(100)-oriented tetragonal Cd2HgSSe2 surface (space group #119), 8.5 Å film / HSE06 / surface energy 0.26 J/m²